Computed values

monoclinic W₃S₄Te₂ in Cm, No. 8, molybdenum-on-tungsten substitution (Mo_W) (next to 5 S and 1 Te), 1 in 9 / r²SCAN+D3(BJ) / substitution energy E_sub: -0.3 eV
hexagonal Ta₂CrB₆ in P6/mmm, No. 191, phosphorus-on-boron substitution (P_B) (site 1 of 2), 1 in 24 / DFT (PBEsol) / substitution energy E_sub: 4.1 eV
trigonal In₂AlN₃ in P-3m1, No. 164 / PET-OMat-S (machine-learned potential) / volume: 11 Å³ per atom
trigonal Ba₃MgFe₂O₉ in P-3m1, No. 164, neutral vacancy on the barium sublattice (V_Ba) (site 2 of 2), 30-atom cell, from the pure elements / GAM (remark: doubtful: it includes the strain energy of another functional's geometry) / formation energy: 7.3 eV
monoclinic Rb₄In₄Po₃Te in Cm, No. 8 / DFT (r2SCAN) / calculated bandgap: 0.0 eV
cubic Ca₃Ni₄In₄ (001) in I-43m, No. 217, 11.5 Å film / hybrid DFT (HSE06) / WF: 4.0 eV
tetrataenite (FeNi), (110)-oriented surface, 3.5 Å film / PBEsol+SOC / magnetic moment: 1.8 Bohr magnetons per atom
cubic CaMnF₆ in Fm-3m, No. 225, antimony-on-calcium substitution (Sb_Ca), 1 in 4 / DFT (PBEsol) / total spin moment m_s of the cell: 15 μB / maximum local spin moment: 3.603 μB
LaCaAu2Ga2 in C2/m / DFT (r2SCAN) / DOS near E_F (about ±0.4 eV): 0.640 states/eV per atom
orthorhombic silver indium ditelluride (010) in Pna2₁, No. 33, 13.6 Å film / r²SCAN+D3(BJ)-ATM / surface energy: 0.3 J/m²
monoclinic Ta₂Te₂Se in C2/m, No. 12, two-dimensional crystal, 1 layer / SevenNet-0 (machine-learned potential) (remark: doubtful: it includes the strain energy of another functional's geometry) / formation energy: -0.5 eV per atom
hexagonal Zr₃Co₂PdAl₃ (10-10) in P-62m, No. 189, 12.0 Å film / vdW-DF-cx / DOS near E_F (about ±0.2 eV): 0.804 states/eV per atom